| Compound | Space group | Theory | Result |
|---|---|---|---|
| La₂Pd₄CuZn₃ | P4̄m2 | r2SCAN | number of electrons in occupied 5d states per La atom 2.2; centroid of the occupied La 5d PDOS (E_F = 0) -2.54 eV; number of electrons in occupied 4f states per La atom 0.2; centroid of the occupied La 4f PDOS (E_F = 0) -2.06 eV; number of electrons in occupied 4d states per Pd atom 9.4; centroid of the occupied Pd 4d PDOS (E_F = 0) -3.23 eV |
| CaLaAuGa | F4̄3m | r2SCAN | number of electrons in occupied 4s states per Ga atom 1.4; centroid of the occupied Ga 4s PDOS (E_F = 0) -5.79 eV; number of electrons in occupied 4p states per Ga atom 2.5; centroid of the occupied Ga 4p PDOS (E_F = 0) -1.21 eV |
| Zn2InGa2 | P4/mbm | r2SCAN | number of electrons in occupied 3d states per Zn atom 10; centroid of the occupied Zn 3d PDOS (E_F = 0) -7.72 eV; number of electrons in occupied 5s states per In atom 1.3; centroid of the occupied In 5s PDOS (E_F = 0) -4.63 eV; number of electrons in occupied 5p states per In atom 1.9; centroid of the occupied In 5p PDOS (E_F = 0) -4.19 eV |
| ordered Cs₀.₅K₁.₅Se | Pmc2₁ | r²SCAN+rVV10 | number of electrons in occupied 5p states per Cs atom 5.9; VBM-referenced center of mass of the occupied Cs 5p partial DOS -8.25 eV; number of electrons in occupied 3p states per K atom 6.0; VBM-referenced center of mass of the occupied K 3p partial DOS -13.51 eV; number of electrons in occupied 4p states per Se atom 5.4; VBM-referenced center of mass of the occupied Se 4p partial DOS -0.39 eV |